Computed values

r2SCAN meta-GGA predicts that Bi migration by the vacancy mechanism in NbSi2 (P6222) (on Si's site, paired with a vacancy of Si) has a net atomic charge of Bi from Bader analysis, lowest-energy state of -0.24 e, a Bi magnetic moment in the lowest-energy configuration of 0 μ_B, a ground-state relaxation volume of 10.6 Å3, a shortest Bi-Nb distance in the lowest-energy state of 2.67 Å and a shortest Bi-Si distance in the lowest-energy state of 2.76 Å.